rhombohedral GaAlO3 in R-3, #148 by r²SCAN (remark: doubtful: it includes the strain energy of another functional's geometry) → ΔE relative to the R32 configuration -3.772 meV atom⁻¹